First-principles data

crystal  symmetry  theory  Poisson's ratio (Voigt–Reuss–Hill average)  polycrystalline longitudinal elastic wave velocity vl [km s⁻¹]  transverse sound velocity vt of the polycrystalline aggregate [km s⁻¹]  Debye temperature derived from elastic moduli [K]
Hg7In  Fm-3m  HSE06  0.384  1.294  0.561  62.65